In₂Si₂O₇(110) [C2/m] covered by TiAl(001) [P4/mmm]; r2SCAN+rVV10; shortest nearest-neighbour distance across the interface: 1.99 Å; interface dipole potential: 0.59 eV
R-3m KErS2(0001) on Pa-3 MgTe2(110); r2SCAN+rVV10; separation work: 0.25 J m⁻²; shortest nearest-neighbour distance across the interface: 3.32 Å; interface dipole potential: -1.83 eV
ZrNi2Ga on 3C-SiC(110); r2SCAN with HSE06 band edges (remark: this method failed its lab check); barrier height Φ_Bn: 0.47 eV; barrier height Φ_Bp: 1.75 eV
the interface of HfN(111) on GaN(0001); hybrid DFT (HSE06) (remark: the cell has a built-in field; an idealized interface; the same calculation in r2SCAN failed its lab check on Si and Ge); Φ_Bn: 0.72 eV; barrier height for hole injection from the contact: 2.48 eV
BaSnF₆(10-10) [R-3]/BaTe(100) [Fm-3m] heterojunction; r2SCAN+rVV10 with HSE06 band edges; VBO (BaSnF₆ relative to BaTe): -6.67 eV; CBO (BaSnF₆ relative to BaTe): -0.96 eV
YTaO₄(001) [P2/c] covered by K(100) [Im-3m]; r2SCAN+rVV10 (remark: this method failed a lab check: work of separation); separation work: 0.43 J m⁻²
P-62m CaAgP(0001) on Pmn21 Cu2ZnSiS4(010); r2SCAN+rVV10 with HSE06 band edges; VBO (CaAgP relative to Cu₂ZnSiS₄): 2.85 eV; CBO (CaAgP relative to Cu₂ZnSiS₄): 0.30 eV
largely disordered CaW/a-Al₂O₃, with 7 O/nm² at the interface; DFT (r2SCAN) (remark: a learned potential made the glass; this method failed its lab check); EWF: 3.297 eV
a-ZrO₂ on InP; DFT (r2SCAN) (remark: a learned potential made the glass; this method failed its lab check); insulator density: 5.262 g cm⁻³; relative permittivity of the insulating film at optical frequencies: 4.525
ZnGeP₂(110) [I-42d] covered by AlP(110) [F-43m]; r2SCAN+rVV10; separation work: 2.15 J m⁻²; smallest atom-to-atom distance between the two slabs: 2.33 Å; interface dipole energy: -0.17 eV
substitutional Sn on Ge or Si sites at the Ge/Si(111) interface, 1.95×10¹⁴ cm⁻²; hybrid DFT (HSE06); site energy w.r.t. the main interface site (substitutional, bulk-like Si): 0.07 eV; E(Si site, 3rd atomic layer of Si) − E(main interface site): 0.06 eV; energy change on moving the impurity from the main interface site to a substitutional site in the first silicon atomic layer: 0.00 eV; site energy w.r.t. the main interface site (substitutional, bulk-like Ge): 0.10 eV
Bi(0001) on a S-terminated Ti₂SC(0001) substrate; r2SCAN+rVV10; ideal work of separation (W_sep): 0.69 J m⁻²; work of adhesion (capped at twice the metal surface energy): 0.62 J m⁻²; wetting angle: 0 °; equilibrium interface separation d_eq: 2.66 Å